Computed values

EAM (force field) predicts that Zr5Al3 [I4/mcm] (-2.25% uniaxial strain along [001], other dimensions held) has a strain energy E_s of 5.557 meV atom⁻¹ and a uniaxial stress σ (positive in tension) of -3.801 GPa. LDA+U gives rock-salt zinc monoxide [Fm-3m] ([001] axis strained by +1.5%, remaining dimensions unchanged) a strain energy E_s of 1.411 meV atom⁻¹ and a uniaxial stress σ (positive in tension) of 4.180 GPa. DFT (PBEsol) predicts that barium lanthanum oxide (BaLa2O4) [Cmcm] (uniaxial [100] strain of +1.5%) has a strain energy E_s of 1.842 meV atom⁻¹ and a uniaxial stress σ (positive in tension) of 2.341 GPa. rev-vdW-DF2 predicts that PbC2O4 (lead(II) oxalate) [C2/c] (biaxial ε_∥ = +1.6%, (010) plane) has a strain energy E_s of 0.940 meV atom⁻¹ and a mean in-plane normal stress in the tension-positive convention of 0.865 GPa. PET-MAD-S 1.6 (machine-learned potential) gives scandium sulfide (Sc4S3) [Cmmm] (+1.12% [010]/[100] shear strain) a strain energy E_s of 0.396 meV atom⁻¹ and a shear stress σ_s of 0.572 GPa. PET-OMat-S (machine-learned potential) predicts that Co4Ni intermetallic [Immm] (biaxial ε_∥ = -2%, (100) plane) has a strain energy E_s of 10.02 meV atom⁻¹ and a mean in-plane normal stress in the tension-positive convention of -7.331 GPa. vdW-DF gives ordered Mo0.5W0.5O3 [P4mm] (biaxial ε_∥ = -3%, (001) plane) a strain energy E_s of 20.28 meV atom⁻¹ and a mean in-plane normal stress in the tension-positive convention of -6.753 GPa. PET-OMat-S (machine-learned potential) gives yttrium chromium carbide (Y2Cr2C3) [C2/m] (under biaxial strain of +2% in the (001) plane, other dimensions fixed) a strain energy E_s of 10.79 meV atom⁻¹ and a mean in-plane normal stress in the tension-positive convention of 6.104 GPa. PET-MAD-S 1.6 (machine-learned potential) gives SrPd4O8 [R-3m] (+3% biaxial strain in the (0001) plane) a strain energy E_s of 20.13 meV atom⁻¹ and a mean in-plane normal stress in the tension-positive convention of 6.965 GPa. non-SCC DFTB (tight binding) gives coesite (silicon(IV) oxide) (under biaxial strain of +2% in the (100) plane, other dimensions fixed) a strain energy E_s of 7.862 meV atom⁻¹ and a mean in-plane normal stress in the tension-positive convention of 5.921 GPa. MACE-MPA-0 (machine-learned potential) gives rock-salt burnt lime (under biaxial strain of -3.6% in the (110) plane, other dimensions fixed) a strain energy E_s of 32.72 meV atom⁻¹ and a mean in-plane normal stress in the tension-positive convention of -11.27 GPa. vdW-DF2 gives In5AlP5Sb [P3m1] (uniaxial [1-100] strain of +1%) a strain energy E_s of 0.599 meV atom⁻¹ and a uniaxial stress σ (positive in tension) of 0.677 GPa. PET-OMat-S (machine-learned potential) gives WS3 (tungsten(VI) sulfide) [Pm-3m] (uniaxial [111] strain of +0.5%) a strain energy E_s of 0.103 meV atom⁻¹ and a uniaxial stress σ (positive in tension) of 0.282 GPa. DFT (PBEsol) predicts that SrPbCu4O6 [C2/m] (-3% uniaxial strain along [100]) has a strain energy E_s of 8.054 meV atom⁻¹ and a uniaxial stress σ (positive in tension) of -6.522 GPa. CHGNet 0.3.0 (machine-learned potential) predicts that CuAu-ordered In0.5Ga0.5P [P-4m2] (biaxial ε_∥ = -2.4%, (001) plane) has a strain energy E_s of 3.425 meV atom⁻¹ and a mean in-plane normal stress in the tension-positive convention of -1.069 GPa. DFT (PBEsol) gives BaCd2P2 [P-3m1] (-1.5% biaxial strain in the (11-20) plane) a strain energy E_s of 4.545 meV atom⁻¹ and a mean in-plane normal stress in the tension-positive convention of -1.907 GPa.